When the gas-phase reaction InMe2(SiCl3) → InMe2 + SiCl3 is calculated with CCSD(T)//PBE0-D3(BJ) (remark: not checked against measurements), the enthalpy of bond dissociation at 298 K is 273.6 kJ/mol. When the gas-phase reaction HfEt(NMe2)3 → HfEt(NMe2)2 + NMe2 is calculated with ωB97M(2)//PBE0-D3(BJ) (remark: not checked against measurements), the enthalpy of bond dissociation at 298 K is 413.7 kJ/mol. When the gas-phase reaction GaMe(OH)2 → Ga(OH)2 + Me is calculated with ωB97M(2)//PBE0-D3(BJ) (remark: not checked against measurements), the enthalpy of bond dissociation at 298 K is 322.0 kJ/mol. When the gas-phase reaction Ni(CO)2 → Ni(CO) + CO is calculated with PBE0-D3(BJ) (remark: this method missed its lab check), the enthalpy of bond dissociation at 298 K is 189.9 kJ/mol and the ΔS_rxn at 298 K and 1 bar is 132 J/(mol K). We ran PBE0-D3(BJ) on the gas-phase reaction AuMe(NH3) → AuMe + NH3 (remark: this method missed its lab check) and found that its enthalpy of bond dissociation at 298 K is 122.4 kJ/mol and its ΔS_rxn at 298 K and 1 bar is 135 J/(mol K). When the gas-phase reaction ZnCl2(py) → ZnCl2 + pyridine (py: pyridine) is calculated with r²SCAN-D4//PBE0-D3(BJ) (remark: not checked against measurements), the enthalpy of bond dissociation at 298 K is 108.6 kJ/mol. When the gas-phase reaction Hf(MeCp)(NH2)3 → Hf(MeCp)(NH2)2 + NH2 is calculated with CCSD(T)//PBE0-D3(BJ) (remark: not checked against measurements), the enthalpy of bond dissociation at 298 K is 425.7 kJ/mol. When the gas-phase reaction Fe(dmp)3 → Fe(dmp)2 + dmp (dmp: 3-dimethylaminopropyl) is calculated with ωB97M-V//PBE0-D3(BJ) (remark: not checked against measurements; a ground state's spin is unsure), the enthalpy of bond dissociation at 298 K is 138.4 kJ/mol, the reaction free energy at 298 K and 1 bar is 67 kJ/mol, the reaction free energy at 500 K and 1 bar is 17 kJ/mol and the reaction free energy at 700 K and 1 bar is -32 kJ/mol.